Relaxed structures from a DFT study of these cases:
- N on Si's site with added H near the interface of nitrided SiO2 on Si(001)
- N on Si's site near the interface of nitrided SiO2 on Si(001)

They can include metastable forms and reference structures, such as a clean host or a free molecule. Learned potentials proposed many of the starting structures, and made any amorphous part.

A periodic cell (H6N10O79Si168, charge -1, net moment 1 μB), relaxed in HSE06:
263
Lattice="12.1738 0 0 0 12.1738 0 0.1774 0.0424 29.7856" pbc="T T T"
O 0.725 5.745 0.162
O 4.877 9.85 0.187
O 7.219 2.594 0.33
Si 10.709 11.73 0.339
Si 1.624 0.291 0.382
Si 8.766 3.047 0.585
Si 4.011 5.378 0.582
Si 10.771 7.89 0.619
Si 6.372 10.373 0.62
Si 5.787 1.917 0.687
O 1.278 3.388 0.653
Si 8.499 6.996 0.742
Si 3.427 9.28 0.726
Si 0.061 6.337 1.582
Si 9.792 1.258 1.752
Si 1.403 2.202 1.773
Si 10.934 9.888 1.825
Si 4.848 3.664 1.922
Si 8.603 4.968 1.905
Si 3.742 7.294 1.89
Si 7.344 8.644 1.909
Si 6.101 0.039 2.019
Si 2.417 10.931 1.971
Si 11.633 1.846 3.122
Si 10.545 5.448 3.11
Si 1.823 6.764 3.14
Si 8.021 0.621 3.232
Si 6.727 4.332 3.213
Si 5.546 7.924 3.249
Si 3.068 2.975 3.268
Si 9.152 9.293 3.255
Si 0.586 10.312 3.256
Si 4.229 11.648 3.308
Si 12.193 0.03 4.544
Si 7.365 2.482 4.544
Si 11.038 3.654 4.539
Si 2.41 4.889 4.499
Si 9.835 7.335 4.456
Si 6.126 6.113 4.611
Si 1.227 8.514 4.598
Si 4.878 9.765 4.574
Si 3.682 1.248 4.702
Si 8.559 11.031 4.673
Si 9.187 3.087 5.906
Si 0.64 4.288 5.928
Si 4.246 5.499 5.891
Si 8.001 6.732 5.878
Si 11.574 7.928 5.931
Si 3.062 9.145 5.931
Si 6.697 10.388 5.945
Si 1.814 0.63 5.966
Si 5.556 1.871 5.956
Si 10.408 11.619 5.971
Si 6.113 0.032 7.311
Si 9.776 1.271 7.299
Si 1.231 2.477 7.306
Si 4.886 3.697 7.283
Si 8.571 4.917 7.272
Si 12.189 6.112 7.29
Si 3.655 7.313 7.28
Si 7.341 8.544 7.259
Si 10.987 9.761 7.297
Si 2.443 10.965 7.292
Si 7.95 0.629 8.648
Si 6.719 4.32 8.627
Si 5.497 7.931 8.613
Si 9.143 9.162 8.641
Si 4.269 11.597 8.64
Si 11.584 1.879 8.67
Si 3.061 3.084 8.655
Si 10.371 5.532 8.658
Si 1.837 6.722 8.658
Si 0.638 10.347 8.661
Si 12.202 0.018 9.985
Si 3.643 1.241 9.992
Si 7.318 2.466 9.967
Si 10.986 3.72 10.011
Si 2.464 4.914 10.032
Si 6.097 6.136 10.005
Si 9.75 7.357 10.027
Si 1.224 8.531 10.042
Si 4.859 9.753 9.981
Si 8.534 10.971 10.016
Si 5.475 1.863 11.31
Si 9.14 3.102 11.316
Si 6.676 10.349 11.344
Si 10.389 11.571 11.339
Si 1.831 0.625 11.37
Si 0.627 4.318 11.383
Si 4.287 5.56 11.4
Si 7.909 6.745 11.375
Si 11.566 7.949 11.413
Si 3.053 9.145 11.39
Si 9.803 1.268 12.61
Si 6.023 12.186 12.649
Si 1.274 2.478 12.704
Si 4.887 3.679 12.684
Si 8.487 4.89 12.707
Si 12.211 6.137 12.767
Si 3.625 7.362 12.813
Si 7.271 8.549 12.759
Si 10.974 9.794 12.783
Si 2.385 10.958 12.751
Si 7.926 0.662 13.83
Si 11.612 1.846 14.022
Si 3.073 3.18 14.034
Si 10.32 5.453 14.036
Si 6.688 4.241 14.097
Si 9.106 9.187 14.086
Si 4.214 11.568 14.072
Si 1.866 6.6 14.171
Si 5.476 7.952 14.197
Si 0.597 10.385 14.225
Si 3.733 1.315 15.34
Si 7.418 2.369 15.331
Si 9.665 7.27 15.35
Si 8.508 11.146 15.287
Si 11.015 3.655 15.404
Si 12.21 0.13 15.546
H 0.644 5.043 15.537
Si 5.958 5.979 15.504
Si 1.165 8.472 15.518
Si 4.896 9.848 15.574
N 0.236 4.352 16.177
Si 5.749 1.283 16.579
Si 9.387 2.449 16.65
Si 7.795 6.901 16.709
Si 6.592 11.207 16.668
Si 10.119 12.196 16.665
Si 1.929 0.964 16.796
O 2.837 4.664 16.758
Si 11.328 8.065 16.784
Si 3.122 8.81 16.837
H 10.775 9.446 16.898
Si 4.068 5.715 16.96
O 7.158 8.432 17.009
O 3.548 7.248 17.066
Si 1.444 4.013 17.337
O 1.578 2.394 17.541
H 5.588 1.839 17.951
O 2.405 12.078 17.961
O 8.989 3.22 18.09
N 9.977 11.332 18.206
O 0.447 10.463 18.342
N 7.199 10.78 18.321
O 4.546 5.37 18.477
Si 7.044 9.078 18.503
N 3.01 9.43 18.49
Si 1.979 10.768 18.807
Si 8.434 6.653 18.995
Si 11.246 7.39 19.102
O 5.592 8.733 19.088
Si 11.218 10.53 19.144
Si 8.489 11.647 19.055
O 8.206 1.076 19.267
Si 1.009 5.062 19.404
O 0.503 6.635 19.387
O 8.177 8.259 19.352
Si 8.388 2.678 19.493
N 10.002 6.161 19.595
O 7.231 5.832 19.672
Si 4.103 8.772 19.678
O 6.933 3.275 19.942
Si 3.928 5.67 19.942
N 11.039 8.94 19.98
O 11.945 4.285 20.146
O 2.45 5.032 20.187
O 3.771 7.265 20.176
O 11.362 11.645 20.338
O 1.973 11.06 20.401
Si 6.618 4.713 20.639
Si 10.446 4.752 20.609
O 8.78 11.127 20.571
N 9.447 3.265 20.755
O 5.037 4.952 20.886
O 4.094 9.737 20.989
Si 10.116 11.634 21.368
Si 2.918 10.637 21.639
Si 10.787 8.969 21.714
O 9.876 0.859 22.048
O 7.426 4.924 22.033
O 10.609 5.286 22.156
O 9.481 8.156 22.214
Si 9.364 2.365 22.267
O 3.441 12.002 22.325
O 10.515 10.447 22.361
O 12.09 8.46 22.54
O 2.178 9.745 22.755
O 7.908 2.198 23.012
O 5.845 0.54 23.06
O 10.435 2.976 23.296
Si 7.11 5.632 23.444
Si 11.043 4.455 23.477
O 5.512 5.581 23.523
Si 4.318 0.341 23.564
O 0.474 4.405 23.606
O 7.542 7.183 23.583
Si 0.957 9.123 23.588
Si 8.831 8.164 23.707
Si 7.008 1.225 23.961
O 2.945 5.249 24.013
O 3.868 1.781 24.183
O 8.434 9.636 24.296
O 0.356 10.286 24.528
O 7.902 0.043 24.555
O 7.797 4.754 24.615
H 9.793 7.58 24.635
O 1.422 7.942 24.587
Si 1.615 4.645 24.709
Si 4.412 5.446 24.66
O 4.209 11.4 24.737
O 10.388 5.026 24.84
Si 8.741 10.987 25.148
O 10.29 11.455 25.08
O 6.214 1.966 25.211
Si 4.662 2.469 25.446
O 4.7 4.089 25.498
O 4.53 6.797 25.54
O 1.923 3.314 25.561
Si 9.034 4.638 25.649
Si 11.666 10.918 25.72
O 1.123 5.669 25.832
O 5.397 9.395 25.91
Si 0.919 7.238 25.952
Si 4.39 10.659 26.143
O 9.13 3.154 26.279
O 11.529 7.424 26.266
Si 5.297 7.868 26.482
O 0.352 12.047 26.485
O 3.011 10.001 26.701
O 8.374 10.777 26.709
O 8.801 5.671 26.849
O 6.77 7.343 26.809
N 3.808 2.065 26.914
O 11.277 9.871 26.879
Si 2.314 2.938 27.086
O 1.74 7.781 27.218
O 9.235 8.206 27.258
Si 10.833 8.406 27.334
O 4.854 11.758 27.256
O 10.825 1.495 27.505
Si 8.186 7.005 27.489
Si 9.427 2.272 27.611
O 1.183 2 27.71
Si 2.9 8.746 27.729
Si 12.265 0.835 27.764
H 7.294 1.365 27.821
O 4.332 7.975 27.78
N 8.257 1.058 27.86
Si 4.224 0.857 28.062
O 2.331 4.236 28.077
Si 8.457 11.557 28.127
O 11.347 8.122 28.823
O 9.548 3.309 28.865
O 9.878 11.335 28.899
O 2.962 0.438 28.99
O 5.362 1.479 29.025
O 7.314 10.869 29.043
O 7.972 6.783 29.059
H 5.083 5.625 29.199
O 2.584 9.2 29.231
N 0.227 0.108 29.349
Si 2.074 4.686 29.632

A periodic cell (H6N10O79Si168, charge -1, net moment 1 μB), relaxed in HSE06:
263
Lattice="12.1738 0 0 0 12.1738 0 0.1774 0.0424 29.7856" pbc="T T T"
O 0.726 5.737 0.166
O 4.88 9.84 0.192
O 7.223 2.584 0.338
Si 10.711 11.723 0.342
Si 1.626 0.283 0.386
Si 8.769 3.039 0.589
Si 4.013 5.367 0.585
Si 10.774 7.88 0.621
Si 6.375 10.366 0.624
Si 5.79 1.908 0.694
O 1.28 3.381 0.661
Si 8.502 6.986 0.743
Si 3.43 9.27 0.727
Si 0.063 6.326 1.586
Si 9.795 1.249 1.756
Si 1.405 2.192 1.776
Si 10.936 9.878 1.825
Si 4.85 3.654 1.927
Si 8.604 4.958 1.908
Si 3.745 7.284 1.892
Si 7.347 8.634 1.909
Si 6.103 0.029 2.025
Si 2.42 10.92 1.973
Si 11.635 1.835 3.126
Si 10.546 5.437 3.112
Si 1.827 6.751 3.141
Si 8.024 0.61 3.236
Si 6.729 4.321 3.217
Si 5.55 7.912 3.25
Si 3.071 2.962 3.272
Si 9.156 9.281 3.255
Si 0.589 10.299 3.255
Si 4.231 11.635 3.312
Si 12.196 0.017 4.545
Si 7.367 2.47 4.548
Si 11.038 3.643 4.542
Si 2.411 4.876 4.5
Si 9.836 7.322 4.456
Si 6.129 6.102 4.614
Si 1.228 8.5 4.597
Si 4.882 9.751 4.575
Si 3.684 1.235 4.706
Si 8.563 11.019 4.674
Si 9.188 3.076 5.91
Si 0.641 4.274 5.929
Si 4.247 5.484 5.892
Si 8.004 6.72 5.88
Si 11.576 7.911 5.928
Si 3.063 9.129 5.928
Si 6.703 10.372 5.946
Si 1.816 0.615 5.969
Si 5.558 1.855 5.959
Si 10.414 11.605 5.971
Si 6.118 0.014 7.31
Si 9.782 1.258 7.297
Si 1.231 2.462 7.307
Si 4.888 3.684 7.283
Si 8.572 4.907 7.277
Si 12.188 6.097 7.29
Si 3.655 7.299 7.277
Si 7.345 8.529 7.264
Si 10.988 9.741 7.293
Si 2.444 10.946 7.29
Si 7.96 0.611 8.642
Si 6.718 4.309 8.629
Si 5.495 7.917 8.611
Si 9.15 9.147 8.646
Si 4.272 11.574 8.634
Si 11.586 1.867 8.674
Si 3.063 3.067 8.653
Si 10.373 5.52 8.664
Si 1.837 6.706 8.655
Si 0.637 10.322 8.656
Si 3.647 1.218 9.982
Si 7.337 2.451 9.954
Si 10.985 3.708 10.019
Si 2.462 4.898 10.027
Si 6.093 6.127 10.008
Si 9.752 7.343 10.037
Si 1.223 8.508 10.045
Si 4.861 9.734 9.983
Si 8.543 10.957 10.017
Si 12.193 12.164 9.972
Si 1.828 0.576 11.34
Si 5.5 1.827 11.279
Si 9.139 3.092 11.327
Si 6.684 10.329 11.338
Si 10.389 11.567 11.349
Si 0.639 4.291 11.387
Si 4.28 5.534 11.402
Si 7.904 6.732 11.377
Si 11.571 7.938 11.429
Si 3.05 9.123 11.393
Si 9.813 1.267 12.628
Si 4.936 3.642 12.641
Si 6.04 12.167 12.638
Si 1.236 2.403 12.664
Si 8.478 4.885 12.71
Si 12.155 6.087 12.779
Si 3.656 7.348 12.827
Si 7.279 8.539 12.76
Si 10.976 9.792 12.796
Si 2.384 10.935 12.754
Si 7.928 0.656 13.832
Si 3.123 2.979 13.917
Si 11.596 1.891 14.056
Si 6.684 4.231 14.105
Si 10.289 5.428 14.067
Si 1.743 6.852 14.112
Si 9.107 9.187 14.094
Si 4.231 11.538 14.05
Si 5.498 7.944 14.218
Si 0.584 10.436 14.242
H 2.696 4.213 14.613
Si 7.41 2.358 15.332
Si 9.668 7.273 15.348
Si 8.524 11.148 15.29
Si 3.746 1.233 15.362
Si 11.058 3.717 15.482
Si 5.968 5.974 15.523
Si 12.207 0.181 15.569
Si 1.132 8.574 15.61
Si 4.918 9.854 15.572
N 0.117 4.435 16.299
Si 5.76 1.27 16.583
Si 9.377 2.468 16.637
Si 10.113 0.044 16.677
O 2.807 4.793 16.706
Si 7.807 6.904 16.718
Si 6.614 11.205 16.671
Si 1.929 1.021 16.822
Si 11.3 8.057 16.816
Si 3.146 8.861 16.858
H 10.735 9.434 16.941
Si 4.066 5.759 16.979
O 7.148 8.426 17.019
O 3.599 7.311 17.064
Si 1.389 4.116 17.276
O 1.701 2.49 17.489
H 5.575 1.828 17.95
O 2.377 12.132 17.999
O 8.957 3.219 18.085
N 9.978 11.345 18.215
N 7.208 10.78 18.322
O 0.449 10.469 18.353
O 4.528 5.392 18.49
Si 7.048 9.079 18.512
N 3.026 9.479 18.503
Si 1.974 10.803 18.826
Si 8.44 6.652 19.003
Si 11.248 7.389 19.127
O 5.596 8.749 19.106
Si 8.49 11.654 19.064
Si 11.216 10.535 19.152
O 8.194 1.077 19.284
Si 1.019 5.078 19.392
O 0.503 6.658 19.43
O 8.18 8.259 19.357
Si 8.38 2.682 19.496
N 10.001 6.165 19.61
O 7.227 5.832 19.662
Si 4.107 8.797 19.694
O 6.925 3.279 19.955
Si 3.915 5.689 19.96
N 11.033 8.949 19.989
O 11.955 4.293 20.144
O 2.445 5.056 20.219
O 3.764 7.291 20.182
O 11.361 11.648 20.347
O 1.964 11.073 20.423
Si 6.614 4.723 20.641
Si 10.459 4.749 20.607
O 8.78 11.125 20.577
N 9.448 3.265 20.754
O 5.038 4.976 20.894
O 4.097 9.759 21.006
Si 10.114 11.635 21.376
Si 10.784 8.974 21.722
Si 2.915 10.65 21.655
O 7.431 4.939 22.03
O 9.867 0.859 22.055
O 10.614 5.281 22.158
O 9.479 8.158 22.223
Si 9.363 2.368 22.266
O 3.435 12.016 22.342
O 10.512 10.451 22.372
O 12.088 8.463 22.547
O 2.178 9.751 22.768
O 7.907 2.205 23.016
O 5.847 0.542 23.071
O 10.435 2.973 23.299
Si 7.115 5.633 23.446
Si 11.05 4.45 23.476
O 5.518 5.566 23.534
Si 4.32 0.348 23.576
O 0.481 4.392 23.608
O 7.537 7.188 23.592
Si 0.958 9.121 23.594
Si 8.828 8.166 23.713
Si 7.013 1.23 23.967
O 2.951 5.242 24.023
O 3.874 1.789 24.196
O 8.432 9.638 24.302
O 0.357 10.277 24.543
O 7.908 0.048 24.562
O 7.811 4.756 24.613
H 9.787 7.579 24.642
O 1.429 7.937 24.588
Si 1.618 4.638 24.712
Si 4.418 5.442 24.669
O 4.21 11.405 24.747
O 10.403 5.022 24.844
O 10.292 11.452 25.094
O 6.221 1.968 25.222
Si 8.741 10.988 25.153
Si 4.67 2.472 25.459
O 4.704 4.092 25.519
O 4.537 6.798 25.541
O 1.925 3.308 25.569
Si 9.046 4.638 25.648
Si 11.668 10.914 25.731
O 1.12 5.663 25.832
O 5.402 9.395 25.913
Si 0.924 7.233 25.951
Si 4.393 10.656 26.148
O 9.136 3.154 26.284
O 11.534 7.428 26.265
Si 5.304 7.868 26.484
O 0.356 12.046 26.49
O 3.015 9.997 26.706
O 8.37 10.775 26.714
O 8.811 5.672 26.848
O 6.777 7.343 26.812
N 3.813 2.061 26.924
O 11.282 9.873 26.897
Si 2.318 2.933 27.092
O 1.748 7.771 27.218
O 9.242 8.206 27.269
Si 10.839 8.404 27.34
O 4.858 11.752 27.265
O 10.829 1.494 27.515
Si 8.193 7.002 27.491
Si 9.431 2.271 27.614
O 1.188 1.996 27.722
Si 2.905 8.738 27.73
Si 12.268 0.832 27.77
H 7.298 1.363 27.807
O 4.34 7.972 27.784
N 8.26 1.057 27.862
Si 4.226 0.851 28.069
O 2.333 4.231 28.083
Si 8.458 11.555 28.13
O 11.355 8.108 28.827
O 9.55 3.306 28.871
O 9.877 11.333 28.904
O 2.965 0.428 28.997
O 5.364 1.471 29.035
O 7.316 10.868 29.049
O 7.977 6.772 29.061
H 5.087 5.612 29.203
O 2.587 9.189 29.234
N 0.229 0.101 29.355
Si 2.075 4.678 29.637

A periodic cell (H6N10O79Si168, charge -2), relaxed in HSE06:
263
Lattice="12.1738 0 0 0 12.1738 0 0.1774 0.0424 29.7856" pbc="T T T"
O 0.721 5.74 0.163
O 4.877 9.846 0.184
O 7.218 2.591 0.325
Si 10.707 11.728 0.343
Si 1.623 0.29 0.387
Si 8.765 3.045 0.589
O 1.279 3.379 0.649
Si 4.009 5.374 0.585
Si 10.77 7.888 0.621
Si 6.372 10.37 0.624
Si 5.786 1.916 0.692
Si 8.498 6.994 0.745
Si 3.429 9.277 0.729
Si 0.06 6.335 1.585
Si 9.791 1.255 1.756
Si 1.403 2.199 1.778
Si 10.935 9.885 1.826
Si 4.849 3.661 1.927
Si 8.603 4.965 1.907
Si 3.743 7.291 1.893
Si 7.344 8.641 1.913
Si 6.101 0.036 2.021
Si 2.419 10.928 1.973
Si 11.634 1.843 3.125
Si 10.546 5.443 3.111
Si 1.824 6.759 3.142
Si 8.021 0.617 3.238
Si 6.729 4.329 3.218
Si 3.069 2.971 3.272
Si 5.547 7.92 3.253
Si 9.154 9.289 3.258
Si 0.589 10.307 3.257
Si 4.23 11.645 3.312
Si 12.198 0.026 4.546
Si 7.367 2.479 4.55
Si 11.04 3.652 4.544
Si 2.413 4.886 4.503
Si 9.836 7.33 4.458
Si 6.129 6.109 4.618
Si 1.229 8.509 4.601
Si 4.88 9.761 4.576
Si 3.685 1.245 4.707
Si 8.562 11.027 4.678
Si 9.19 3.084 5.912
Si 0.643 4.282 5.933
Si 4.248 5.494 5.898
Si 8.005 6.727 5.885
Si 11.576 7.92 5.932
Si 3.064 9.139 5.934
Si 6.698 10.383 5.949
Si 1.817 0.626 5.972
Si 5.558 1.868 5.963
Si 10.415 11.614 5.973
Si 6.116 0.027 7.314
Si 9.788 1.267 7.301
Si 1.237 2.472 7.314
Si 4.888 3.693 7.291
Si 8.575 4.913 7.283
Si 12.193 6.107 7.295
Si 3.657 7.308 7.286
Si 7.34 8.538 7.265
Si 10.991 9.752 7.297
Si 2.446 10.958 7.295
Si 7.961 0.625 8.643
Si 6.721 4.317 8.636
Si 5.498 7.922 8.623
Si 9.145 9.157 8.642
Si 4.272 11.591 8.643
Si 11.591 1.878 8.68
Si 3.065 3.079 8.666
Si 10.379 5.526 8.668
Si 1.84 6.714 8.666
Si 0.64 10.338 8.662
Si 3.65 1.232 9.999
Si 7.329 2.457 9.961
Si 11.007 3.721 10.031
Si 2.468 4.91 10.047
Si 6.085 6.125 10.025
Si 9.752 7.354 10.03
Si 1.227 8.524 10.047
Si 4.857 9.746 9.987
Si 8.54 10.967 10.015
Si 12.212 12.184 9.985
Si 5.49 1.861 11.304
Si 9.146 3.102 11.314
Si 6.681 10.343 11.341
Si 10.394 11.573 11.338
Si 1.83 0.628 11.375
Si 0.649 4.31 11.417
Si 4.282 5.533 11.433
Si 7.91 6.737 11.375
Si 11.569 7.94 11.418
Si 3.056 9.125 11.401
Si 9.819 1.275 12.612
Si 6.028 12.18 12.642
Si 1.354 2.478 12.731
Si 4.843 3.622 12.702
Si 8.483 4.884 12.711
Si 2.391 10.954 12.743
Si 12.234 6.151 12.79
Si 3.597 7.343 12.836
Si 7.272 8.542 12.758
Si 10.981 9.796 12.781
Si 7.933 0.665 13.821
Si 11.638 1.879 14.003
Si 10.322 5.465 14.03
Si 3.059 3.282 14.141
Si 6.665 4.223 14.077
Si 9.109 9.19 14.081
Si 4.222 11.551 14.068
Si 1.851 6.623 14.247
Si 5.471 7.938 14.19
Si 0.592 10.428 14.225
Si 3.735 1.316 15.275
Si 7.413 2.368 15.324
Si 9.663 7.276 15.35
Si 8.515 11.151 15.28
Si 11.018 3.672 15.397
Si 12.211 0.169 15.531
Si 5.945 5.963 15.491
Si 1.156 8.532 15.506
H 0.639 5.078 15.565
Si 4.906 9.837 15.558
N 0.215 4.382 16.199
Si 5.732 1.273 16.549
Si 9.385 2.458 16.634
Si 6.593 11.209 16.649
Si 10.123 0.038 16.652
Si 7.783 6.896 16.695
Si 1.952 0.977 16.764
O 2.812 4.718 16.832
Si 11.328 8.082 16.778
Si 3.121 8.838 16.826
H 10.742 9.446 16.935
Si 4.061 5.746 16.962
O 7.139 8.422 17.01
O 3.555 7.283 17.083
Si 1.428 4.019 17.344
O 1.593 2.403 17.523
H 5.578 1.823 17.926
O 2.404 12.098 17.954
O 8.987 3.226 18.084
N 9.981 11.352 18.203
O 0.449 10.474 18.343
N 7.204 10.783 18.308
O 4.575 5.41 18.476
Si 7.045 9.083 18.495
N 3.018 9.456 18.488
Si 1.983 10.79 18.796
Si 8.436 6.658 18.98
Si 8.488 11.655 19.042
Si 11.249 7.394 19.09
O 5.601 8.747 19.11
Si 11.218 10.54 19.134
O 8.2 1.083 19.273
O 8.184 8.264 19.339
Si 1.004 5.062 19.408
O 0.5 6.638 19.396
Si 8.384 2.685 19.482
N 10.002 6.166 19.593
O 7.239 5.847 19.685
Si 4.103 8.789 19.673
O 6.93 3.286 19.937
Si 3.931 5.691 19.932
N 11.038 8.948 19.974
O 11.948 4.297 20.182
O 2.457 5.044 20.178
O 3.765 7.284 20.181
O 11.362 11.647 20.338
O 1.973 11.083 20.395
Si 6.614 4.723 20.633
Si 10.441 4.764 20.61
O 8.775 11.133 20.562
N 9.442 3.271 20.752
O 5.036 4.969 20.886
O 4.089 9.749 20.993
Si 10.11 11.637 21.359
Si 2.91 10.648 21.63
Si 10.779 8.975 21.701
O 9.871 0.861 22.046
O 7.418 4.92 22.036
O 10.586 5.295 22.165
O 9.472 8.162 22.206
Si 9.361 2.368 22.257
O 3.432 12.009 22.331
O 10.504 10.451 22.357
O 12.076 8.463 22.54
O 2.162 9.758 22.747
O 7.908 2.198 23.014
O 5.84 0.543 23.061
O 10.43 2.977 23.294
Si 7.108 5.631 23.442
Si 11.032 4.458 23.476
O 5.51 5.587 23.527
Si 4.313 0.345 23.564
O 0.465 4.412 23.609
O 7.545 7.18 23.588
Si 0.946 9.13 23.579
Si 8.832 8.167 23.7
Si 7.006 1.228 23.96
O 2.942 5.249 24.012
O 3.865 1.785 24.185
O 8.43 9.635 24.297
O 0.349 10.288 24.529
O 7.894 0.042 24.559
O 7.791 4.752 24.617
H 9.799 7.587 24.624
O 1.418 7.949 24.581
Si 1.609 4.649 24.707
Si 4.408 5.449 24.659
O 4.209 11.404 24.739
O 10.384 5.021 24.847
Si 8.735 10.987 25.148
O 10.284 11.459 25.083
O 6.212 1.97 25.21
Si 4.66 2.472 25.447
O 4.696 4.093 25.499
O 4.523 6.8 25.541
O 1.918 3.318 25.561
Si 9.027 4.634 25.651
Si 11.66 10.918 25.721
O 1.126 5.676 25.83
Si 0.917 7.245 25.946
O 5.395 9.397 25.912
Si 4.39 10.663 26.145
O 9.122 3.151 26.283
O 11.527 7.425 26.262
Si 5.293 7.87 26.483
O 0.347 12.045 26.486
O 3.011 10.007 26.705
O 8.371 10.775 26.71
O 6.764 7.341 26.81
N 3.805 2.068 26.914
O 8.793 5.667 26.852
O 11.27 9.87 26.878
Si 2.31 2.94 27.085
O 1.736 7.791 27.213
O 9.232 8.202 27.252
Si 10.829 8.404 27.333
O 4.854 11.762 27.257
O 10.822 1.494 27.504
Si 8.181 7.003 27.491
Si 9.423 2.269 27.615
O 1.179 2 27.705
Si 2.897 8.75 27.731
Si 12.261 0.834 27.767
H 7.292 1.362 27.837
O 4.328 7.976 27.78
N 8.254 1.055 27.863
Si 4.221 0.861 28.064
O 2.327 4.236 28.077
Si 8.457 11.553 28.13
O 11.342 8.118 28.82
O 9.546 3.307 28.867
O 9.878 11.332 28.898
O 2.958 0.44 28.988
O 5.36 1.483 29.026
O 7.313 10.865 29.044
O 7.97 6.785 29.06
H 5.076 5.618 29.197
O 2.583 9.199 29.233
N 0.225 0.108 29.35
Si 2.072 4.683 29.636
